First-principles data

r2SCAN+U gives tavorite F2FeLi2O8P2V a field gradient Vzz (F) of 7.70 ×10²¹ V/m² and a field gradient's asymmetry (F) of 0.77. r2SCAN+U+rVV10 predicts that iron(III) bromide [P1, no. 1] has a hole mass (along a) of 0.93 m_e and a hole mass (at 23° from [110]) of 14 m_e. HSE06 predicts that AgBr6Cs2Pu [P-3m1, no. 164] has a calculated least direct gap of 3.32 eV. r2SCAN predicts that Hf4In3 [P6/mmm, no. 191] has a wavelength (dip in reflectance) of 630 nm and a reflectance (dip in reflectance) of 50 %. GW (G0W0@r2SCAN) gives FeSbSe [P2_1/c, no. 14] a calculated least direct gap of 0.83 eV, a quasiparticle weight at valence top of 0.66, a quasiparticle weight at conduction bottom of 0.67, a calculated band gap with spin-orbit coupling of 0.78 eV and a calculated least direct gap with spin-orbit coupling of 0.82 eV. r2SCAN predicts that YbNi5 [P6/mmm] has a states at the Fermi level per eV per atom of its element (Yb 5d) of 0.23, a states at the Fermi level per eV per atom of its element (Yb 4f) of 3.68 and a states at the Fermi level per eV per atom of its element (Ni 3d) of 0.92. r2SCAN gives calcium nitride chloride [R-3m, no. 166] a mean Bader basin volume (Ca) of 13.1 Å³, a mean Bader basin volume (N) of 21.0 Å³ and a mean Bader basin volume (Cl) of 28.6 Å³. r2SCAN gives C2CeO6 [I-42d, no. 122] a distance to the next conduction band of 0.00 eV, a hole mass of 3.1 m_e, a hole density of states mass of 4.6 m_e, an effective density of valence states at 300 K of 2.5e+20 per cm³ and a distance to the next valence band of 0.00 eV.